The (111) surface of Pt2ZnAl [P4/mmm] was studied in r2SCAN (remark: on (111), C next to Pt, O to Al and Zn), where its activation barrier E<sub>a</sub> for CO<sub>2</sub>(ads) dissociation calculated with the r2SCAN functional equals 0.37 eV, its r²SCAN barrier height E<sub>b</sub> for dissociative chemisorption of gaseous CO<sub>2</sub> equals 0.12 eV, its CO<sub>2</sub> dissociated-state energy with the fragments next to each other (r2SCAN meta-GGA) equals -0.16 eV and its E<sub>TS</sub>(CO<sub>2</sub> dissociation, r²SCAN) equals 0.12 eV.
the (010) CuIn<sub>36</sub>NaNi<sub>17</sub>Sn<sub>5</sub> surface [P1] was studied in r2SCAN (remark: on the NaIn3 side of (010), C next to Ni, O to In and Na), where its activation barrier E<sub>a</sub> for CO<sub>2</sub>(ads) dissociation calculated with the r2SCAN functional equals 0.72 eV, its r²SCAN barrier height E<sub>b</sub> for dissociative chemisorption of gaseous CO<sub>2</sub> equals 0.21 eV, its CO<sub>2</sub> dissociated-state energy with the fragments next to each other (r2SCAN meta-GGA) equals -0.67 eV and its E<sub>TS</sub>(CO<sub>2</sub> dissociation, r²SCAN) equals 0.21 eV.
The (111) surface of Mg4Rh7P6 [Im-3m] was studied in r2SCAN (remark: on (111), C next to Rh, O to Mg and Rh), where its activation barrier E<sub>a</sub> for CO<sub>2</sub>(ads) dissociation calculated with the r2SCAN functional equals 1.34 eV, its r²SCAN barrier height E<sub>b</sub> for dissociative chemisorption of gaseous CO<sub>2</sub> equals 0.62 eV, its CO<sub>2</sub> dissociated-state energy with the fragments next to each other (r2SCAN meta-GGA) equals 0.15 eV and its E<sub>TS</sub>(CO<sub>2</sub> dissociation, r²SCAN) equals 0.62 eV.
Within r2SCAN, the (0001) Cu<sub>3</sub>Mg surface [R3m] (remark: on the first side of (0001), C next to Cu, O to Cu and Mg) is found to have an activation barrier E<sub>a</sub> for CO<sub>2</sub>(ads) dissociation calculated with the r2SCAN functional of 0.49 eV, an E<sub>TS</sub>(CO<sub>2</sub> dissociation, r²SCAN) of 0.04 eV and a CO<sub>2</sub> dissociated-state energy with the fragments next to each other (r2SCAN meta-GGA) of -0.71 eV.